First-principles data

Crystal & Case & Functional & Remark & Outward E$_{kin}$ of SO$_2$ after escape (estimate for 2.719 eV recoil) [eV] & Outward E$_{kin}$ of SO$_2$ after escape (estimate for 4.531 eV recoil) [eV] \\
\hline
monolayer of MoS2, then modified (S replaced by 2 O: 2.9 per nm²) & recoil ejection of SO2 from the surface, kick along the outward normal to the group SO2 as a whole with ligands that it shared with its neighbours, which has 1 S-O and 1 O-Mo bonds to the surface and whose S lies 0.87 Å below the highest atom, 1.40 nm² cell at 0 K & r²SCAN molecular dynamics & not checked against measurements & 0.27 & 1.89 \\